glassy Ag10Ge26Te27Se37 (at.%) by r2SCAN with HSE06's shift (remark: a learned potential made the glass) → refractive index at 1550 nm 3.716
amorphous Sb28As7Se65 by r2SCAN+rVV10 (remark: a learned potential made the glass) → density 5.018 g/cm³, Young's modulus 18.5 GPa, mean bond length 2.585 Å, formation energy -0.118 eV/atom
glassy Ge22As19Se29.5S29.5 (at.%) by r2SCAN+D3 (remark: a learned potential made the glass) → formation energy -0.157 eV/atom
glassy Ge36Se37S27 (at.%) by r2SCAN+rVV10 (remark: a learned potential made the glass) → density 3.680 g/cm³, Young's modulus 16.6 GPa, mean coordination 2.70, mean bond length 2.325 Å, formation energy -0.230 eV/atom
glassy Ge34Te44Se22 (at.%) by r2SCAN with HSE06's shift (remark: a learned potential made the glass; this method failed a lab check: Tauc gap, between like materials) → calculated Tauc gap 0.685 eV
glassy Ge15As20Te20Se45 (at.%) by r2SCAN+rVV10 (remark: a learned potential made the glass) → density 4.625 g/cm³, Young's modulus 15.8 GPa, mean coordination 2.51, mean bond length 2.474 Å, formation energy -0.0663 eV/atom
glassy Si0.63Al0.37O0.54N0.85 by r²SCAN (remark: a learned potential made the glass) → static dielectric constant 8.58
glassy Si0.63B0.23Al0.14O0.61N0.81 by r2SCAN+rVV10 (remark: a learned potential made the glass) → density 2.630 g/cm³, Young's modulus 150 GPa, mean coordination of the cations 3.76, mean bond length 1.673 Å, formation energy -1.75 eV/atom
amorphous As10Te90 by r2SCAN with HSE06's shift (remark: a learned potential made the glass; this method failed a lab check: Tauc gap, between like materials) → calculated Tauc gap 0.561 eV
glassy Mo44Ti10W6B40 (at.%) by r²SCAN (remark: a learned potential made the glass) → density 8.622 g/cm³, mean bond length 2.577 Å, formation energy -0.170 eV/atom
glassy SiO2–MgO–Ta2O5–Al2O3 (42.7 mol% SiO2, 35.4 mol% MgO, 14.6 mol% Ta2O5, 7.3 mol% Al2O3) by a learned potential → density 4.105 g/cm³, number density 74.53 atoms/nm³, mean coordination of the cations 4.673
amorphous Ti85Si10Te5 oxide by r2SCAN+rVV10 (remark: a learned potential made the glass) → density 3.857 g/cm³, Young's modulus 111 GPa, mean coordination of the cations 5.37, mean bond length 1.915 Å, formation energy -3.14 eV/atom
glassy Si0.46Al0.3Y0.24O1.05N0.45 by r2SCAN+rVV10 (remark: a learned potential made the glass) → density 3.532 g/cm³, Young's modulus 136 GPa, mean coordination of the cations 4.68, mean bond length 1.944 Å, formation energy -2.65 eV/atom
amorphous Ge28Sb8Te64 by r2SCAN+rVV10 (remark: a learned potential made the glass) → density 5.553 g/cm³, Young's modulus 22.7 GPa, mean coordination 2.71, mean bond length 2.729 Å, formation energy 0.0455 eV/atom
glassy SiO2–Al2O3–Y2O3 (57.1 mol% SiO2, 21.4 mol% Al2O3, 21.4 mol% Y2O3) by r2SCAN with HSE06's shift (remark: a learned potential made the glass) → calculated Tauc gap 6.41 eV, refractive index at 633 nm 1.712
amorphous As29Ge23Se39Te9 by r2SCAN with HSE06's shift (remark: a learned potential made the glass; this method failed a lab check: Tauc gap, between like materials) → calculated Tauc gap 1.17 eV